cubic perovskite KMnF3 [No. 221]; HSE; electronic dielectric constant 2.16; index of refraction (n) 1.47; birefringence magnitude 0.000; normal-incidence reflectivity from ε_∞ 0.036; α_e 4.91 Å³ per formula unit [experiment: electronic permittivity 2.1 (cubic perovskite), refractive index 1.4458 (cubic, at 629 nm, 298 K)]
Ba3NF3 [P21/m]; r²SCAN; electronic dielectric constant 3.61; lattice contribution to the permittivity ε_latt 24.0; index of refraction (n) 1.90; birefringence magnitude 0.152; normal-incidence reflectivity from ε_∞ 0.096; α_e 17.7 Å³ per formula unit